{"compound": "YSc6InN8", "space_group": "C2/m", "system": "neutral In-on-Sc antisite (site 1 of 3), 32-atom cell", "method": "HSE06", "theoretical largest energy gap near the Fermi level [eV]": 1.826, "theoretical gap between the highest occupied and lowest unoccupied levels [eV]": 1.826}
{"compound": "PbSnTe2", "space_group": "Amm2, No. 38", "system": "freestanding sheet, 3 layers thick", "method": "HSE06@PBE", "remark": "doubtful", "ionization potential [eV]": 3.77}
{"compound": "Ba2UCu2S5", "space_group": "C2/m, No. 12", "system": "Cu_S (q = 0) center (site 1 of 3), simulation box of 30 atoms", "method": "r2SCAN", "total spin magnetic moment of the cell [μB]": 7, "maximum site-projected spin moment [μB]": 2.312}
{"compound": "(001)-oriented Zr2IrZn surface", "space_group": "P2_1/m, No. 11", "system": "12.2 Å thin film", "method": "PBEsol", "surface energy σ [J m⁻²]": 2.18}
{"compound": "IrRh2S8", "space_group": "P-1", "method": "PET-MAD-S 1.6 (machine-learned potential)", "K0 [GPa]": 100}
{"compound": "(001)-oriented RbAuBr4 surface", "space_group": "P2_1/c, No. 14", "system": "4.4 Å thin film", "method": "HSE06", "theoretical minimum direct band gap [eV]": 2.580}
{"compound": "(100)-oriented Li2MgTiO4 surface", "space_group": "I-4m2, No. 119", "system": "8.1 Å thin film", "method": "r2SCAN", "surface energy σ [J m⁻²]": 0.75}
{"compound": "Ti2FeRuAl4", "space_group": "P-4m2, No. 115", "method": "SCAN", "remark": "doubtful: it includes the strain energy of another functional's geometry", "E_mix (ref. TiRuAl2 and TiFeAl2, both F-43m) [meV per atom]": 1.140}
{"compound": "La4PtPd3", "space_group": "Pmm2, No. 25", "method": "r2SCAN", "atomic volume [A^3/atom]": 25.5}
{"compound": "Ba2TiMnSe6", "system": "(10-10) thin film, ~12 Å thick, outermost Se replaced by S", "method": "r2SCAN", "net spin moment [μB/atom]": 0.29}
{"compound": "(100)-oriented Sc3BiTe2 surface", "space_group": "I4/mmm, No. 139", "system": "8.3 Å thin film", "method": "PBEsol", "workfunction [eV]": 3.67}
{"compound": "WCoPt2", "space_group": "I4/mmm", "system": "(100) surface, 5.7 Å film", "method": "PBEsol", "surface energy σ [J m⁻²]": 3.00}
{"compound": "AcYTl2Se4", "space_group": "P2/m, No. 10", "system": "Y_Tl (q = 0) center (site 1 of 2), simulation box of 32 atoms", "method": "r2SCAN", "remark": "doubtful", "total spin magnetic moment of the cell [μB]": 0.432, "maximum site-projected spin moment [μB]": 0.053}
{"compound": "Ti2Co2Cu", "space_group": "P4/mbm, No. 127", "method": "r2SCAN+rVV10", "density of states N(E) averaged over approximately EF ± 0.2 eV [states/eV per atom]": 0.755}
{"compound": "Pt3Pd7", "space_group": "P-1, No. 2", "system": "Au_Pd center (site 1 of 4), site fraction 1/21", "method": "r2SCAN", "a [Å]": 3.930, "b [Å]": 5.534, "c [Å]": 7.335, "average distance from the dopant site to its 12 nearest neighbors [Å]": 2.791, "relative variation of the volume per atom [%]": 0.572}
{"compound": "Nb2MoAlC2", "space_group": "P3m1, No. 156", "system": "V_Nb (q = 0) center (site 4 of 4), pure-element reservoirs, 48-atom supercell", "method": "r2SCAN", "remark": "doubtful: the cells may differ in a second way, such as a distortion that only some of them made, so their differences needn't come from the stated change", "ΔEf [eV]": 5.11}